{"formula": "Sn₂ZrSe₅Te", "sg": "Cm", "xc": "vdW-DF-cx", "energy of formation [eV/atom]": -0.64}
{"formula": "MoRhAl", "sg": "I4mm", "xc": "PET-OMat-S (machine-learned potential)", "bulk modulus [GPa]": 204}